Computed values

With DFT-PBEsol, we obtain for an atomically thin sheet of ordered Bi₂Se₀.₅Te₂.₅ (uniaxial ΔL/L0 = +1.2% along the in-plane direction orthogonal to a shortest lattice vector) a computed minimum vertical band gap of 1.111 eV.
Calculations on CoPdCu (P3m1) with DFT-PBE yield an E_form of 0.09 eV atom⁻¹.
With MACE-MPA-0 (machine-learned potential), we obtain for MnFe2Co (Immm) a Voigt–Reuss–Hill shear modulus of 79.36 GPa, a Hill Young's modulus EH of 201.3 GPa, a Poisson's ratio (Voigt–Reuss–Hill average) of 0.269, a longitudinal sound velocity vl (polycrystalline) of 5.578 km s⁻¹, a speed of sound (shear waves, polycrystal) of 3.138 km s⁻¹ and a Debye temperature from elastic constants of 458.9 K.
Calculations on Ba₃CaSb₂O (P4/mmm) with MACE-MPA-0 (machine-learned potential) yield an E_form of -1.19 eV atom⁻¹.
With PET-OMat-S (machine-learned potential), we obtain for PtNiSi2 (Pm) (+4.5% shear strain between [100] and [010]) an energy difference ΔE with respect to the unstrained lattice of 6.594 meV per atom and a tangential stress of 3.623 GPa.
Calculations on Pb2HfNbO6 (P4/mmm) (+1.2% biaxial strain in the (110) plane) with DFT-PBEsol yield a lattice parameter along the a axis of 5.774 angstrom, a unit-cell edge length c of 4.124 angstrom, a density of 9.442 g cm⁻³, a nearest-neighbor distance averaged over all atoms of 2.197 angstrom, a shortest Hf–X distance (X in the first shell) of 2.057 angstrom and a longest Hf bond length in the first coordination shell of 2.092 angstrom.
Calculations on Al4HfTaC5 (R3m) with MACE-MPA-0 (machine-learned potential) yield an E_form of -0.37 eV atom⁻¹.
With LAK, we obtain for CaH₁₂O₆Br₂ (P321) an electron effective mass m* of 0.41 m_0.